Simulation summary

When interstitial-type O defect near the interface of an orthorhombic Hf0.5Zr0.5O2(100) layer on non-crystalline SiO2 (1.6 Å into the orthorhombic Hf0.5Zr0.5O2 from interface 2, bonded to 2 Hf + 1 O + 1 Zr at charge +2, bonded to 1 Hf + 2 Zr at charge -2) is calculated with HISS (remark: one site in one model; its depth differs with its charge; the same calculation in HSE06 missed its lab check), the spacing of the (q/q−1) and (q+1/q) charge transition levels, U_eff = ε(q/q−1) − ε(q+1/q), at q = +1 is 0.30 eV.

We ran RPBE on rescaled rev-vdW-DF2 geometries on S/Ni(100) (ferromagnetic) (1.8 S atoms per nm², energetically preferred site) (remark: the same calculation in rev-vdW-DF2 missed its lab check on pure metals) and found that its energy of adsorption per S atom from H2S gas with release of H2 gas (negative for an exothermic process) is -2.24 eV.

When oxygen vacancy in amorphous indium–gallium oxide (In:Ga atomic ratio 1:2) (sample #4, 180 atoms) is calculated with HISS + transition-state theory with r2SCAN prefactors (remark: a learned potential made the glass; not checked against measurements; corrected for the glass's own relaxation), the activation energy for defect diffusion (charge +2, 100–400 °C) is 1.69 eV and the Arrhenius pre-exponential of the diffusivity as log10(D0 in cm²/s), q = +2, T = 100–400 °C is -1.3.

When an In atom (with a share of the trapped electrons; neighbours O at 2.11, 2.19, 2.24 and 2.30 Å; nearest metal Ga at 2.62 Å; 3.51 Å from the defect) at an O vacancy holding one H (charge -1; as H on metal; the missing O was bonded to 3 Ga; nearest metals Ga at 1.9 Å, Ga at 2.1 Å, Ga at 2.2 Å, Ga at 3.2 Å and Ga at 3.3 Å) in amorphous In-Ga oxide (In:Ga = 1:5) is calculated with DFT (r2SCAN) (remark: not checked against measurements; a learned potential made the glass; metals trap two of the electrons, and in HSE06 such forms are almost never as stable as charge +1; without the cell's charged background, about 0.2 eV higher per unit of positive charge; with the core hole its sign may differ), the In 1s BE shift (initial state only) vs. mean In BE of the defect-free film is -0.33 eV and the initial-state In 1s core-level shift (CLS) from the same atom's binding energy in the pristine structure is -0.54 eV.

We ran PW6B95-D3(BJ)//ωB97X-D3(BJ) on the gas-phase ligand exchange Cu(dmap)2 + BCl3 → Cu(dmap)Cl + BCl2OCH(CH2N(CH3)2)(CH3) (dmap: 1-dimethylamino-2-propoxide) (remark: not checked against measurements; the saddle lies below the separated products) and found that its activation enthalpy at 298 K relative to the separated reactants on the doublet surface is -142.6 kJ/mol.

We ran r2SCAN+rVV10 on the reaction Si-O + H2S → Si-SH + H-O of one molecule with one Si-O bond in amorphous SiOCN with 11 at.% H (Si40O40N18C10H14 model) (at one 1.68 Å bond picked for a low product, with the attacked Si bonded to 2 O, 1 N and 1 C, and the leaving O to 2 Si at an angle of 153° to the bond) (remark: this method missed its lab check on reaction energies; the glass is a bond-switching model) and found that its energy of reaction from the separated gas molecule and glass, negative when energetically favored is -0.25 eV.

When the etch step (*Ge)GeF3 + Br(g) → *Ge• + GeBrF3(g) (Br• breaking the last Ge-Ge back bond; once the site has reacted with 2 F2) on Ge(110) with one F bonded to every outermost Ge atom (1.36 nm² surface cell) is calculated with transition-state theory on RPBE//r2SCAN+rVV10 (remark: r2SCAN+rVV10 missed its lab check on barriers; semilocal DFT tends to lower or remove radicals' barriers; without the halogen atom's spin-orbit coupling), the log10 of the rate in s⁻¹ at which a free site reacts over the barrier with the gas at 1 Torr, 25 °C is -3.6, the log10 of the rate in s⁻¹ at which a free site reacts over the barrier with the gas at 1 Torr, 250 °C is -0.3 and the log10 of the rate in s⁻¹ at which a free site reacts over the barrier with the gas at 1 Torr, 600 °C is 1.5.

We ran HSE06 ΔSCF on r2SCAN geometries on an O atom (neighbours Ga at 1.86 Å (which has 4 O), Ga at 1.92 Å (5 O), Ga at 1.98 Å (6 O)) in amorphous Ga2O3 (defect-free, quenched sample 8) (remark: not checked against measurements; a learned potential made the glass) and found that its O 1s core-level binding energy shift relative to the O average in the defect-free film is -0.90 eV.

We ran harmonic transition-state theory on optB88-vdW//rev-vdW-DF2 on the reaction Mo(N(CH3)2)* → Mo* + N(CH3)2* on Mo/Si-terminated tetragonal MoSi2(110) (remark: the same calculation in rev-vdW-DF2 missed its lab check on barriers) and found that its log₁₀ of the forward rate constant kf (s⁻¹) at 200 °C is 1.8, its log₁₀ of the forward rate constant kf (s⁻¹) at 300 °C is 3.6, its log₁₀ of the forward rate constant kf (s⁻¹) at 400 °C is 4.9 and its log₁₀(k_−1/s⁻¹), reverse step, per site with θ = 1 for each reacting adsorbate, T = 300 °C is 8.7.

We ran HISS on interstitial C near the interface of amorphous HfO2 on amorphous In3GaZn2O8 (0.9 Å into the amorphous In3GaZn2O8 from interface 2, bonded to 3 O at charge +4, bonded to 1 In + 2 O at charge +2, Fermi level at the VBM of amorphous In3GaZn2O8, against graphite) (remark: one site in one model; includes a wider rearrangement of the stack; not converged with the cell's size; its depth differs with its charge; not checked against measurements) and found that its formation energy of the +4 charge state is -10.54 eV.

We ran transition-state theory with Eckart tunneling on PBE0-D3(BJ)//ωB97X-D3(BJ) on the gas-phase protolysis NbF4I + HI → NbF3I2 + HF (remark: the same calculation in ωB97M-V missed its lab check on rates) and found that its base-10 logarithm of the limiting high-pressure rate constant k∞ in cm³ molecule⁻¹ s⁻¹ at 100 °C is -18.6, its base-10 logarithm of the limiting high-pressure rate constant k∞ in cm³ molecule⁻¹ s⁻¹ at 200 °C is -17.6, its base-10 logarithm of the limiting high-pressure rate constant k∞ in cm³ molecule⁻¹ s⁻¹ at 300 °C is -16.9 and its base-10 logarithm of the limiting high-pressure rate constant k∞ in cm³ molecule⁻¹ s⁻¹ at 400 °C is -16.3.

We ran r2SCAN+rVV10//rev-vdW-DF2 on breakdown of HCOOH* into HCO* and OH* on an Ru(0001) surface carrying a preadsorbed Cl layer of 5.9 atoms per nm² (surface cell area 1.02 nm²) (remark: the same calculation in rev-vdW-DF2 missed its lab check on clean surfaces' barriers; the barrier may be too high, as the path starts above the reactants' lowest state; any barrier to entering the layer is left out) and found that its apparent activation energy relative to the gas-phase reactant is -0.08 eV.

When a surface Ta atom (bonded to 5 N, and to As of the adsorbate; 0.6 Å below the adsorbate-free surface's top heavy atom) beside intact adsorbed AsH3 on TaN(100) (cubic, clean, distorted) (adsorbed at an areal density of 0.65/nm²) is calculated with RPBE ΔSCF on r2SCAN+rVV10 geometries (remark: its lab check passed, but had no case like this; the thin slab distorts; the surface is metastable, as it has a lower form; the slab is probably too thin, so it may be 0.4 eV off; its calibration, in a metal, may not carry over; at best metastable, as a reacted form is lower), the Ta 4f7/2 binding energy (referenced to the Fermi level, calibrated to one measured line) is 23.67 eV.

We ran harmonic transition-state theory on rev-vdW-DF2 on dissociation of adsorbed SiH3CH3 into adsorbed CH3 and SiH3 on the Si-terminated (111) surface of C54 TiSi2 carrying 1.7 C6H6 per nm² (surface cell area 1.82 nm²) (remark: this method missed its lab check on clean surfaces' barriers) and found that its log₁₀(k_−1/s⁻¹), reverse step, per site with θ = 1 for each reacting adsorbate, T = 300 °C is 6.1 and its common logarithm of the reaction probability per surface collision from the gas phase at 300 °C, layer blocking not included is -7.0.

When the etch step (*N)2(*NH)SiCl + HF(g) + H2O(g) → (*N)2SiClF + *NH2 + H2O(g) (HF breaking the Si-N back bond (to *NH), with H2O as the proton's relay) on β-Si3N4(0001) with a mixed termination of 6.0 NH and 6.0 Cl per nm² (1.50 nm² surface cell) is calculated with HSE06-D3(BJ)//r2SCAN+rVV10 with a ωB97M-V cluster correction (remark: not checked against measurements), the total adsorption energy of the two co-adsorbed reactants (negative for exothermic adsorption) is -0.64 eV.

We ran r2SCAN+rVV10 on the reaction O-AlEt2* + O3 → O-AlEt(CH2CH2-OOOH)* (oxidant's insertion; following O-H* + AlEt3 → O-AlEt2* + C2H6; the grafted Al is bonded to one O and one OH of the surface) on α-cristobalite SiO2(101) with 4.9 single silanols per nm² (1.63 nm² cell) (remark: not checked against measurements; a structure isn't fully relaxed; an electron probably moves on adsorption; its electronic state is in doubt; the surface has already gained unpaired spins) and found that its energy of adsorption before reaction, with negative values for bound states is -1.71 eV.

When the reaction HN(CH3)2* → CH3NHCH2* + H* on Co/Si-terminated CoSi2(110) is calculated with optB88-vdW//rev-vdW-DF2 (remark: not checked against measurements), the reaction energy for separately adsorbed reactants and products is -0.04 eV.

We ran hybrid DFT (HSE06) on Li incorporated on the Be sublattice neighboring a Be vacancy in bromellite (BeO) (minimum-energy configuration at every charge state) (remark: not checked against measurements) and found that its hydrostatic strain-induced shift in formation energy for charge state q = 0 at ΔV/V = -1.5% is 146 meV, its hydrostatic strain-induced shift in formation energy for charge state q = 0 at ΔV/V = +1.5% is -156 meV, its strain-induced shift in formation energy under -2% in-plane biaxial strain on (001), charge state q = 0 is 287 meV, its strain-induced shift in formation energy under +2% in-plane biaxial strain on (001), charge state q = 0 is -396 meV, its ΔE_form (-1% strain, uniaxial stress ∥ [100], q = 0, most stable orientation) is 52 meV and its ΔE_form (+1% strain, uniaxial stress ∥ [100], q = 0, most stable orientation) is -74 meV.

When intergranular tin diffusion along the Σ3(111)[1-10] symmetrical tilt boundary in fcc rhodium is calculated with DFT-PBEsol (remark: the same calculation in r2SCAN missed its lab check), the activation enthalpy of diffusion in the [1-10] direction, including any defect formation enthalpy is 3.38 eV, the activation enthalpy of diffusion in the [11-2] direction, including any defect formation enthalpy is 3.38 eV, the activation energy difference relative to bulk diffusion, along the easiest direction is -0.37 eV and the difference between grain-boundary and bulk activation energies plus segregation energy (lowest-barrier direction) is -0.40 eV.

We ran optB86b-vdW on r2SCAN geometries on Hf on Si's site in RuSi (Pm-3m) (remark: not checked against measurements) and found that its solution energy of Hf relative to bulk Hf and bulk Si is -0.15 eV.

We ran ωB97M-V//ωB97X-D3(BJ) on the pre-reactive complex for the protonolysis reaction WO2Cl2 + PH3 → WO2(PH2)Cl + HCl in the gas phase (S = 0) (remark: not checked against measurements) and found that its H(298 K) − ΣH(free reactants, 298 K) is -26.5 kJ/mol.

When Re on W's site next to a vacancy of Se in 2H-WSe2 (P63/mmc) (2H polytype, at the measured lattice, charge -1, atom: Re with 5 Se at 2.47 to 2.50 Å, part of the defect) is calculated with DFT (r2SCAN), the ground-state partial charge on rhenium from Bader analysis is 0.41 e.

We ran RPBE on rescaled r2SCAN geometries on the Co-N pair (Co on Cu's site and interstitial N) in Cu (Fm-3m) (108-site supercell, 1.79 Å apart, sharing 4 host neighbours, N beside 5 Cu) (remark: not checked against measurements; the functionals find different magnetic states) and found that its binding energy (positive for attraction) is 0.655 eV.

We ran HISS on O-vacancy defect near the interface of an amorphous Al2O3 film on amorphous SiO2 (4.7 Å from interface 1 in a-SiO2, coordinated by 2 Si) (remark: one site in one model; the carrier is trapped on other atoms nearby; its rebonding leaves an atom further out short of a bond; the same calculation in HSE06 missed its lab check) and found that its spacing of the (q/q−1) and (q+1/q) charge transition levels, U_eff = ε(q/q−1) − ε(q+1/q), at q = +1 is -1.95 eV.